crystal	system	functional	remark	standard-state Gibbs free energy change (25 °C) [kJ/mol]
aqueous conversion of [In(CN)(H2O)6]²⁺ (pentagonal bipyramidal, singlet, ligand bound by 1 C) to [In(CN)(H2O)5]²⁺ (octahedral, singlet, ligand bound by 1 C)	balanced by liquid water; ligand, in any protonation state: cyanide	r2SCAN-D4/SMD//B3LYP-D4 with no outer waters	not checked against measurements	-14.4
aqueous conversion of [Sr(NH3)(H2O)8]²⁺ (tricapped trigonal prismatic, singlet) to [Sr(NH3)(H2O)6]²⁺ (capped trigonal prismatic, singlet)	balanced by liquid water	ωB97M-V/SMD//B3LYP-D4 with no outer waters	not checked against measurements	-4.2
the aqueous conversion of [Ga(OH)2(H2O)4]⁺ (octahedral, singlet) to [Ga(OH)2(H2O)3]⁺ (trigonal bipyramidal, singlet)	balanced by liquid water	ωB97M-V/SMD//B3LYP-D4 with no outer waters	not checked against measurements	0.0
aqueous conversion of [Ga(NH3)3(H2O)3]³⁺ (octahedral, singlet) to [Ga(NH3)3(H2O)2]³⁺ (trigonal bipyramidal, singlet)	balanced by liquid water	LC-ωPBE-D3(BJ)/SMD//B3LYP-D4 with no outer waters	not checked against measurements	11.5